Simulation summary

Compound; Symmetry; System; Functional; Remark; Result
two-atom system of uncharged Ga and Ir in free space; -; classical trajectories on the repulsive branch of the lowest potential curve found, Ga impinging on stationary Ir, laboratory impact energy; scalar-relativistic r2SCAN; not checked against measurements; "nuclear stopping cross section (at 136 eV) 241 eV Å²; nuclear stopping cross section (at 409 eV) 468 eV Å²; nuclear stopping cross section (at 1363 eV) 890 eV Å²; nuclear stopping cross section (at 4088 eV) 1510 eV Å²"
SiH3(NiPr2) adsorbed on bare anatase TiO2(101); -; coverage 0.86 per nm², intact; r2SCAN+rVV10; not checked against measurements; adsorption energy (negative if bound) -0.89 eV
the gas-phase dissociative ionization e⁻ + SiMe3(NMe2) → SiMe2(NMe2) + CH3⁺ + 2 e⁻; -; -; B2GP-PLYP-D3(BJ)//ωB97X-D3(BJ); not checked against measurements; thermochemical threshold energy at 0 K 13.54 eV
orthorhombic hafnium disilicide; Cmcm; stoichiometric compound; RPBE + transition-state theory with r2SCAN vibrations; "the same calculation in r2SCAN missed its lab check on diffusion in compounds; a lower path may exist"; "Arrhenius activation energy at 300 °C of the net-transport (not tracer) diffusivity of whole formula units (along a) 3.63 eV; log10 of the net-transport (not tracer) diffusivity of whole formula units in cm²/s at 100 °C (along a) -49.3; log10 of the net-transport (not tracer) diffusivity of whole formula units in cm²/s at 300 °C (along a) -32.2; log10 of the net-transport (not tracer) diffusivity of whole formula units in cm²/s at 400 °C (along a) -27.5"
gaseous BH(NH2)2; -; name: diaminoborane; B2GP-PLYP-D3(BJ)//ωB97X-D3(BJ); not checked against measurements; adiabatic ionization energy 9.31 eV
the reaction SiHCl* → SiH* + Cl* on Ru(0001); -; -; optB88-vdW//rev-vdW-DF2; "the same calculation in rev-vdW-DF2 missed its lab check; the barrier may be far too high, as the path may not begin at the reactant's lowest pose"; activation barrier from the adsorbed reactant 0.30 eV
vacancy-compensated Sr-doped Pca2₁ ZrO2, Sr on 3.12% of cation sites and vacancies on 1.56% of O sites; -; (111) film, +1% biaxial strain, one Zr31SrO63 SQS; r2SCAN+rVV10; not checked against measurements; "mean static permittivity (at fixed strain) 26.2; static permittivity normal to the film (at fixed strain) 26.0; mean optical permittivity 4.99; static permittivity along the long axis a (at fixed strain) 22.2; static permittivity along b (at fixed strain) 27.6; static permittivity along the polar axis c (at fixed strain) 28.9"
a-SiO2 with a surface OH coverage of 4.1 per nm²; -; "reaction O-[C4H12NSi]* + Ti(NMe2)4 → O-Ti(NMe2)3* + [C4H12NSi]NMe2 (Ti(NMe2)4 = tetrakis(dimethylamido)titanium) at a full inhibitor layer of bis(dimethylamino)dimethylsilane (bound by SiMe2(NMe2)2 + H* → SiC4H12N* + C2H7N; 2.1 per nm²), less one molecule per cell,, 1.45 nm² slab cell, gas phase at 10 Pa"; transition-state theory on r2SCAN+rVV10; "not checked against measurements; a higher saddle may lie on the way; an unconfirmed saddle; one patch of a glass that a learned potential made; the reference layer relaxed to a lower form; the slab has a lower form; with estimated vibrations"; "log10 of the net rate per site in s⁻¹, ignoring competing reactions (150 °C) -12.3; log10 of the net rate per site in s⁻¹, ignoring competing reactions (250 °C) -10.6; log10 of the net rate per site in s⁻¹, ignoring competing reactions (350 °C) -9.3"
gas-phase reaction Ge(MeCp)2 → Ge(MeCp) + MeCp; -; -; a collision-limit estimate on r2SCAN-D4//PBE0-D3(BJ); not checked against measurements; "log10 of an upper bound on the high-pressure rate constant in s⁻¹ (200 °C) -6.7; log10 of an upper bound on the high-pressure rate constant in s⁻¹ (300 °C) -2.0; log10 of an upper bound on the high-pressure rate constant in s⁻¹ (400 °C) 1.3"
non-crystalline Si3N4 with 4.3 surface NH2 and 4.3 surface NH per square nanometer; -; "reaction N-H* + WF6 → N-WF5* + HF at a full inhibitor layer of acetic acid (bound by AcOH + NH2* → C2H3O2* + NH3; 4.3 per nm²), 1.16 nm² slab cell, gas phase at 10 Pa"; transition-state theory on r2SCAN+rVV10; "not checked against measurements; its edge-sharing tetrahedra may be unusually reactive; one patch of a glass that a learned potential made; the slab has a lower form; with estimated vibrations"; "Arrhenius activation energy of the reaction from the adsorbed state (400 °C) 1.00 eV; log10 of the prefactor of the reaction from the adsorbed state in s⁻¹ (400 °C) 11.4; log10 of the rate constant of the reaction from the adsorbed state in s⁻¹ (400 °C) 3.9; log10 of the reverse rate constant in s⁻¹ (400 °C) 3.0; Arrhenius activation energy of desorption of the gaseous product (400 °C) 0.48 eV; log10 of the prefactor of desorption of the gaseous product in s⁻¹ (400 °C) 15.3"
gas-phase reaction BiH2(OiPr) → BiH3 + Me2CO; -; -; transition-state theory on ωB97M-V//PBE0-D3(BJ); not checked against measurements; "log10 of the high-pressure rate constant in s⁻¹ (200 °C) -8.6; log10 of the high-pressure rate constant in s⁻¹ (300 °C) -4.8; log10 of the high-pressure rate constant in s⁻¹ (400 °C) -2.1"
hexagonal Ca2Ni12As7 (calcium nickel arsenide); P-6; r2SCAN-relaxed structure; LAK + Boltzmann transport with a constant mean free path; not checked against measurements; "transverse orbital magnetoresistance Δρ/ρ (averaged over three axes, with field times mean free path at 100 T nm) 2.6 %; transverse orbital magnetoresistance Δρ/ρ (averaged over three axes, with field times mean free path at 1000 T nm) 78 %; longitudinal orbital magnetoresistance Δρ/ρ (averaged over three axes, with field times mean free path at 100 T nm) 1.5 %; longitudinal orbital magnetoresistance Δρ/ρ (averaged over three axes, with field times mean free path at 1000 T nm) 30 %"
B-N bond breaking by HF2⁻(aq) in SiBN modeled as a B(OH)2-NHSiH3 cluster; -; explicit solvation by 3 further H2O, 1 mol dm⁻³ etchant, by an associative mechanism; B3LYP-D4/C-PCM; this method missed its lab check; Gibbs energy rise at 25 °C (between the two points that set ωB97M-V's barrier) 71.7 kJ/mol
two-atom system of uncharged H and V in free space; -; lowest state found, φ defined by V(r) = (Z_1Z_2e²/4πε_0r)φ(r); scalar-relativistic r2SCAN; not checked against measurements; "screening function (0.25 Å apart) 0.287; screening function (0.3 Å apart) 0.234"
CsHg2; Imma; r2SCAN structure, axes a < b < c; r2SCAN + SOC + Boltzmann transport with a constant mean free path; not checked against measurements; "transverse orbital magnetoresistance Δρ/ρ (averaged over three axes, with field times mean free path at 100 T nm) 1.9 %; transverse orbital magnetoresistance Δρ/ρ (averaged over three axes, with field times mean free path at 1000 T nm) 49 %; longitudinal orbital magnetoresistance Δρ/ρ (averaged over three axes, with field times mean free path at 100 T nm) 1.1 %; longitudinal orbital magnetoresistance Δρ/ρ (averaged over three axes, with field times mean free path at 1000 T nm) 24 %"
gas-phase reaction MoO(OiPr)4 → MoO(OiPr)3 + OiPr; -; -; PBE0-D3(BJ); -; "Mo-O distance to the leaving ligand in the reactant 1.903 Å; total Wiberg-Mayer bond order to the leaving ligand 0.78; relaxed force constant of the bond that breaks 296 N/m; Bader charge on the leaving ligand in the reactant -0.53 e; electronic dissociation energy to unrelaxed fragments 397 kJ/mol"